Q: What does r2SCAN+rVV10 give for Mn3 cluster adsorbed on clean MgO(100) (lowest-energy geometry found, no chemical reaction with the support) (remark: this method missed its lab check)?
A: The −E_form per atom of the adsorbed cluster, relative to isolated adatoms (positive = stable) is 0.52 eV, the binding energy of one atom to the rest of the adsorbed cluster, relative to an isolated adatom (positive if bound) is 0.87 eV and the binding energy per atom relative to free atoms (positive = bound) is 1.50 eV.

Task: estimate the PBEsol result for Sn_4 on bare Ge(100)-p(2×2) with tilted (buckled) dimers (lowest-energy geometry found, no chemical reaction with the support) (remark: the same calculation in r2SCAN+rVV10 missed its lab check; the flat form isn't level).
Answer: −E_form per atom of the adsorbed cluster, relative to isolated adatoms (positive = stable) 0.39 eV, binding energy of one atom to the rest of the adsorbed cluster, relative to an isolated adatom (positive if bound) 0.42 eV and reaction energy for dissociation into adsorbed fragments of 2 and 2 atoms 0.11 eV

Q: What does RPBE give for Pd cluster with 6 atoms on Ir(111) (lowest-energy geometry found, no chemical reaction with the support) (remark: the same calculation in r2SCAN+rVV10 missed its lab check; a larger cell may hold a lower, longer shape)?
A: The −E_form per atom of the adsorbed cluster, relative to isolated adatoms (positive = stable) is 0.18 eV, the binding energy of one atom to the rest of the adsorbed cluster, relative to an isolated adatom (positive if bound) is 0.31 eV, the binding energy per atom relative to free atoms (positive = bound) is 3.12 eV, the reaction energy for dissociation into adsorbed fragments of 4 and 2 atoms is 0.49 eV and the reaction energy for dissociation into adsorbed fragments of 3 and 3 atoms is 0.47 eV.

Q: What does RPBE give for Nb_3 on TiN(111):NH, with NH in all sites of the next N layer (lowest-energy geometry found, no chemical reaction with the support) (remark: the same calculation in r2SCAN+rVV10 missed its lab check; rests on an intact structure that is metastable against reacting with the surface; an idealized termination)?
A: The −E_form per atom of the adsorbed cluster, relative to isolated adatoms (positive = stable) is 0.26 eV, the binding energy of one atom to the rest of the adsorbed cluster, relative to an isolated adatom (positive if bound) is 0.49 eV, the formation energy per atom with respect to bulk metal is 1.90 eV and the binding energy per atom relative to free atoms (positive = bound) is 4.48 eV.

Q: What does PBEsol give for a cluster of 4 tantalum atoms on a silanized, (101)-oriented α-cristobalite SiO2 substrate with 2.4 trimethylsilyloxy and 2.4 OH groups per square nanometre (lowest-energy geometry found, no chemical reaction with the support) (remark: the same calculation in r2SCAN+rVV10 missed its lab check; an atom lies within the surface; may include a change of the surface itself; includes the cost of raising sunken adatoms to the surface; rests on an intact structure that is metastable against reacting with the surface; the flat form isn't level)?
A: The −E_form per atom of the adsorbed cluster, relative to isolated adatoms (positive = stable) is 4.34 eV.

Task: estimate the r2SCAN+rVV10 result for Pd cluster with 4 atoms on Ti(0001) (lowest-energy geometry found, no chemical reaction with the support) (remark: this method missed its lab check; a larger cell may hold a lower, longer shape; the slab's magnetism may be an artefact).
Answer: −E_form per atom of the adsorbed cluster, relative to isolated adatoms (positive = stable) 0.23 eV, binding energy of one atom to the rest of the adsorbed cluster, relative to an isolated adatom (positive if bound) 0.37 eV, binding energy per atom relative to free atoms (positive = bound) 5.22 eV and reaction energy for dissociation into adsorbed fragments of 2 and 2 atoms 0.44 eV

Task: estimate the RPBE result for In_2/c-TaN(100) (clean surface, distorted cubic substrate) (lowest-energy geometry found, no chemical reaction with the support) (remark: the same calculation in r2SCAN+rVV10 missed its lab check; a soft, vacancy-free slab, unlike the real crystal).
Answer: −E_form per atom of the adsorbed cluster, relative to isolated adatoms (positive = stable) 0.20 eV, binding energy of one atom to the rest of the adsorbed cluster, relative to an isolated adatom (positive if bound) 0.39 eV and binding energy per atom relative to free atoms (positive = bound) 1.84 eV

Q: What does PBEsol give for a 3-atom In cluster on hydroxylated monoclinic HfO2(-111), with 2.3 terminal OH and 2.3 bridging OH per nm² (lowest-energy geometry found, no chemical reaction with the support) (remark: the same calculation in r2SCAN+rVV10 missed its lab check)?
A: The −E_form per atom of the adsorbed cluster, relative to isolated adatoms (positive = stable) is 0.31 eV, the binding energy of one atom to the rest of the adsorbed cluster, relative to an isolated adatom (positive if bound) is 0.45 eV and the binding energy per atom relative to free atoms (positive = bound) is 1.72 eV.

Q: What does PBEsol give for an adsorbed rhenium cluster of 4 atoms on the clean W-terminated WC(0001) surface (lowest-energy geometry found, no chemical reaction with the support) (remark: the same calculation in r2SCAN+rVV10 missed its lab check)?
A: The −E_form per atom of the adsorbed cluster, relative to isolated adatoms (positive = stable) is 0.41 eV, the binding energy of one atom to the rest of the adsorbed cluster, relative to an isolated adatom (positive if bound) is 1.00 eV, the formation energy per atom with respect to bulk metal is 1.30 eV, the binding energy per atom relative to free atoms (positive = bound) is 7.48 eV and the reaction energy for dissociation into adsorbed fragments of 2 and 2 atoms is 1.65 eV.

Q: What does r2SCAN+rVV10 give for Re cluster with 3 atoms on Rh(111) (lowest-energy geometry found, no chemical reaction with the support) (remark: this method missed its lab check; the slab's magnetism may be an artefact)?
A: The −E_form per atom of the adsorbed cluster, relative to isolated adatoms (positive = stable) is 0.90 eV, the binding energy of one atom to the rest of the adsorbed cluster, relative to an isolated adatom (positive if bound) is 1.78 eV, the formation energy per atom with respect to bulk metal is 1.87 eV and the binding energy per atom relative to free atoms (positive = bound) is 6.09 eV.

Task: estimate the rev-vdW-DF2 result for a 5-atom Ti cluster on monolayer MoSe2 (lowest form found, unreacted with the surface) (remark: the same calculation in r2SCAN+rVV10 missed its lab check; rests on an intact structure that is metastable against reacting with the surface).
Answer: −E_form per atom of the adsorbed cluster, relative to isolated adatoms (positive = stable) 1.39 eV, binding energy of one atom to the rest of the adsorbed cluster, relative to an isolated adatom (positive if bound) 1.61 eV, formation energy per atom with respect to bulk metal 1.81 eV, binding energy per atom relative to free atoms (positive = bound) 3.58 eV and reaction energy for dissociation into adsorbed fragments of 3 and 2 atoms 1.64 eV

Q: What does r2SCAN+rVV10 give for a supported Nb_2 cluster on NH2- and NH-covered β-Si3N4(10-10) (4.5 and 4.5 per nm², respectively) (lowest-energy geometry found, no chemical reaction with the support) (remark: this method missed its lab check; may include a change of the surface itself; rests on an intact structure that is metastable against reacting with the surface)?
A: The −E_form per atom of the adsorbed cluster, relative to isolated adatoms (positive = stable) is 1.24 eV, the binding energy of one atom to the rest of the adsorbed cluster, relative to an isolated adatom (positive if bound) is 2.49 eV, the formation energy per atom with respect to bulk metal is 3.78 eV and the binding energy per atom relative to free atoms (positive = bound) is 2.98 eV.

Task: estimate the r2SCAN+rVV10 result for Fe_6 cluster supported on a MoTe2 monolayer (lowest-energy geometry found, no chemical reaction with the support) (remark: this method missed its lab check; an atom lies within the surface; includes the cost of raising sunken adatoms to the surface; a larger cell may hold a lower, longer shape).
Answer: −E_form per atom of the adsorbed cluster, relative to isolated adatoms (positive = stable) -0.61 eV and binding energy of one atom to the rest of the adsorbed cluster, relative to an isolated adatom (positive if bound) 0.13 eV

Q: What does PBEsol give for a 5-atom Pt cluster on bare TiC(100) (lowest form found, unreacted with the surface) (remark: the same calculation in r2SCAN+rVV10 missed its lab check; a larger cell may hold a lower, longer shape)?
A: The −E_form per atom of the adsorbed cluster, relative to isolated adatoms (positive = stable) is 0.74 eV, the binding energy of one atom to the rest of the adsorbed cluster, relative to an isolated adatom (positive if bound) is 1.39 eV, the formation energy per atom with respect to bulk metal is 0.54 eV and the reaction energy for dissociation into adsorbed fragments of 3 and 2 atoms is 1.46 eV.

Task: estimate the RPBE result for Fe6 cluster adsorbed on clean NiAl(110) (lowest-energy geometry found, no chemical reaction with the support) (remark: the same calculation in r2SCAN+rVV10 missed its lab check).
Answer: −E_form per atom of the adsorbed cluster, relative to isolated adatoms (positive = stable) 0.51 eV, binding energy of one atom to the rest of the adsorbed cluster, relative to an isolated adatom (positive if bound) 0.78 eV, formation energy per atom with respect to bulk metal 0.88 eV, binding energy per atom relative to free atoms (positive = bound) 3.39 eV, reaction energy for dissociation into adsorbed fragments of 4 and 2 atoms 1.37 eV and reaction energy for dissociation into adsorbed fragments of 3 and 3 atoms 1.02 eV

Q: What does PBEsol give for a 5-atom Pt cluster on bare RuAl(110) (lowest form found, unreacted with the surface) (remark: the same calculation in r2SCAN+rVV10 missed its lab check; a larger cell may hold a lower, longer shape)?
A: The −E_form per atom of the adsorbed cluster, relative to isolated adatoms (positive = stable) is 0.26 eV, the binding energy of one atom to the rest of the adsorbed cluster, relative to an isolated adatom (positive if bound) is 0.48 eV, the formation energy per atom with respect to bulk metal is 0.07 eV and the reaction energy for dissociation into adsorbed fragments of 3 and 2 atoms is 0.50 eV.